First-principles data

With DFT-LDA, we obtain for the (001) face of molybdenum tin oxide MoSn2O6 in P42/mnm (19.4 Å thick) a density of states within about 0.2 eV of the Fermi level of 0.244 states/eV per atom, a spin polarisation near the Fermi level of 13.26 % and a largest spin moment on one atom of 0.898 μB. Calculations on Ti5Ni3 in P4/mmm with r²SCAN yield a density of states within about 0.2 eV of the Fermi level of 0.965 states/eV per atom. With r²SCAN, we obtain for the (001) surface of Pt3Cu4 in C2/m (12.2 Å film) a density of states within about 0.2 eV of the Fermi level of 0.493 states/eV per atom. With DFT-LDA, we obtain for the (001) face of niobium germanide NbGe in P213 (10.2 Å thick) a density of states within about 0.2 eV of the Fermi level of 0.523 states/eV per atom. Calculations on the (001) face of Ni-Au compound NiAu2 in C2/m (13.4 Å thick) with DFT-LDA yield a density of states within about 0.2 eV of the Fermi level of 0.921 states/eV per atom, a spin polarisation near the Fermi level of -37.13 % and a largest spin moment on one atom of 0.271 μB. With DFT-LDA, we obtain for the (10-10) face of Hf-Co-Al compound HfCoAl in P-62m (17.7 Å thick) a density of states within about 0.2 eV of the Fermi level of 0.799 states/eV per atom. Calculations on a (110) thin film of Zr-Nb-Ag compound Zr2NbAg (roughly 7 Å in thickness, outermost Ag sites occupied by Li) with WC yield a density of states within about 0.2 eV of the Fermi level of 1.356 states/eV per atom. With r²SCAN, we obtain for the (0001) surface of Rh3Al4 in R-3m (20.2 Å film) a density of states within about 0.2 eV of the Fermi level of 0.439 states/eV per atom.